compound  space group  case  experiment  method  remark  result
cubic Al  #213  -  Al (fcc, Fm-3m): bulk modulus = 72 GPa (isothermal)  DFT-r2SCAN  -  compression modulus 81 GPa
tetragonal Zr4HfGe3 (411)  #140  -  -  DFT-r2SCAN  -  vacuum work function 3.7 eV
rhombohedral In7Te10 (01-12)  #155  -  -  r2SCAN+rVV10  a learned potential puts a cut that couldn't be used 0.11 J/m² lower  electron affinity (semilocal DFT) 4.02 eV; depth of the valence band maximum below the vacuum level in semilocal DFT 5.34 eV
alpha-VO(SO4)  P4/n  (001) surface  -  r2SCAN+U+rVV10  -  valence band maximum below the vacuum level 7.5 eV
hexagonal Co3Si  #194  -  -  DFT-r2SCAN  -  compression modulus 216 GPa
monoclinic Bi17RhMg18BaNa17 (001)  #8  -  -  DFT-r2SCAN  on the Na8Ba side of (001), C next to Ba, Na and Rh, H to Mg and Rh  CH4 dissociated-state energy with the fragments next to each other (r2SCAN meta-GGA) -0.37 eV
cubic Ni6Zr3Si2 (211)  #229  -  -  DFT-r2SCAN  -  surface formation energy 2.4 J/m^2
MgAlBO4  P1  -  -  DFT-HSE06  -  calculated minimum direct band gap 7.62 eV
tetragonal SnZnLi2Se4  #82  -  SnZnLi2Se4 (monoclinic, Pc): band gap = 2.0 eV  r2SCAN+rVV10  -  calculated electronic band gap 2.0 eV
orthorhombic Na2BaO6S  #36  -  -  r2SCAN+rVV10  -  atomic volume 14 Å3/atom
cubic VMn3N4  #221  -  -  DFT-r2SCAN  -  formation energy -0.7 eV atom⁻¹
rhombohedral LiTlBa2Mg4Mo2O24P4  #146  -  -  r2SCAN+rVV10  -  net spin moment 0.0 μB per atom
monoclinic VCuO4  #15  -  -  r2SCANh  -  atomic volume 14 Å3/atom
orthorhombic Al2BiLaO6  #36  -  -  DD-RSH-CAM with spin-orbit coupling  -  calculated smallest vertical gap relative to the band gap Eg, both from DD-RSH-CAM 0.06 eV
La17Se24  I-4  -  -  DFT-r2SCAN  -  atomic volume 28 Å3/atom
Ga5SbAs4  I-4  -  -  DFT-r2SCAN  -  compression modulus 68 GPa